Computed values

[HSE06] Ni2AuCu intermetallic (I-4m2), (100)-oriented surface, 5.5 Å thick film: calculated band gap = 0.00 eV
[HSE06] W4Mo2C3 (tungsten molybdenum carbide) (Cm), neutral vacancy on the W sublattice (VW) (site 1 of 3), vs. pure elements, 27 atoms/cell (remark: doubtful: it includes the strain energy of another functional's geometry): formation energy = 1.88 eV
[AM05] beta-FeSi2 (remark: doubtful: it includes the strain energy of another functional's geometry): formation energy = -0.60 eV per atom; vs measured: formation enthalpy = -81.17 kJ/mol
[r2SCAN] Hf6N5 (hafnium nitride) (C2/m), (110)-oriented surface, 4.6 Å thick film: work function = 3.64 eV